First-principles data

When trimethylgallium adsorbed on a full inhibitor layer of (dimethylamino)trimethylsilane (bound by SiMe3(NMe2) + H* → SiC3H9* + C2H7N; 2.5 per nm²), less one molecule per cell, on amorphous HfO2 film surface with an areal OH density of 6.7/nm² (in-plane cell area 1.19 nm², pressure of the gas 10 Pa) is calculated with transition-state theory on rev-vdW-DF2//r2SCAN+rVV10 (remark: not checked against measurements; one patch of a glass that a learned potential made; with estimated vibrations), the lg θeq for molecular adsorption at 250 °C, with no reactions considered is -7.5.
When the reaction Ru(chd)(CO)3 → C9H7O3Ru* + H* (by C-H scission, on the surface's metal atoms; Ru(chd)(CO)3 = tricarbonyl(1,3-cyclohexadiene)ruthenium) at a full inhibitor layer of aniline (bound by aniline → C6H6N* + ½ H2; 4.5 per nm²) on bare TiN(100) (1.78 nm² cell, gas at 10 Pa) is calculated with transition-state theory on rev-vdW-DF2//r2SCAN+rVV10 (remark: not checked against measurements; from a constrained structure, not a true saddle; with estimated vibrations), the log10 k_fwd (k_fwd in s⁻¹, adsorbed reactant) at 250 °C is -34.7.